First-principles data

Compound & Case & Theory & Remark & Result \\
\hline
t-ZrO2 (110) slab in vacuum (P42/nmc, 6 cation layers) & Miller indices referred to a 3.6 × 3.6 × 5.2 Å cell, 1 HF adsorbed per 26 Å² surface cell on each side & HSE06 on r²SCAN+rVV10 geometries & not checked against measurements; it may have no barrier to the lower form; sensitive to the arrangement of H; only metastable & abs(E_vac(top face) − E_vac(bottom face)) 0.01 eV; ΔIP vs. bare film (bulk VBM reference, mean of both surfaces) -0.03 eV \\
t-HfO2 (112) slab in vacuum (P42/nmc, 8 cation layers) & Miller indices referred to a 3.6 × 3.6 × 5.2 Å cell, 4 H2O adsorbed per 36 Å² surface cell on each side & PBEsol on r²SCAN+rVV10 geometries & not checked against measurements; it may have no barrier to the lower form; some molecules are loosely bound and turn easily; sensitive to the arrangement of H; only metastable & abs(E_vac(top face) − E_vac(bottom face)) 0.00 eV \\
a free-standing (110) film of 8 cation layers cut from polar orthorhombic (Pca21) Hf0.5Zr0.5O2 & polar axis c, Hf and Zr in alternate planes, with 4 H2O taken up on each face per 37 Å² cell & r²SCAN on r²SCAN+rVV10 geometries & not checked against measurements; some molecules are loosely bound and turn easily; sensitive to the arrangement of H & abs(E_vac(top face) − E_vac(bottom face)) 0.00 eV \\